Crystal  System  Method  Remark  log10 of the rate of passage through the TS in s⁻¹ per free site from the gas-phase reactant at 1 Torr and 25 °C  log10 of the rate of passage through the TS in s⁻¹ per free site from the gas-phase reactant at 1 Torr and 250 °C  log10 of the rate of passage through the TS in s⁻¹ per free site from the gas-phase reactant at 1 Torr and 600 °C  log10 of the rate constant in s⁻¹ for reaction from the adsorbed state at 25 °C  log10 of the rate constant in s⁻¹ for reaction from the adsorbed state at 250 °C  log10 of the rate constant in s⁻¹ for reaction from the adsorbed state at 600 °C
Si(100)-(2×1), with one H on each dimer atom  etch step (*Si)2(*SiH)SiF + HF(g) → (*Si)(*SiH)SiF2 + *SiH (HF breaking the Si-Si back bond; biaxially strained by +2%), 1.23 nm² cell  transition-state theory on r2SCAN+rVV10  this method missed its lab check on barriers  -15.1  -7.3  -3.1  -11.8  -1.6  3.9
(101)-oriented α-cristobalite SiO2 with 4.9 single surface silanol groups per square nanometer  etch step (*O)2SiF2 + PF5(g) → (*O)SiF3 + *OPF4 (PF5 breaking the Si-O back bond; once the site has reacted with 1 HF), simulation box with 1.63 nm² in-plane area  transition-state theory on HSE06-D3(BJ)//r2SCAN+rVV10 with a ωB97M-V cluster correction  r2SCAN+rVV10 missed its lab check on barriers; a barrierless path may exist  -22.8  -13.5  -8.4  -16.0  -5.2  0.6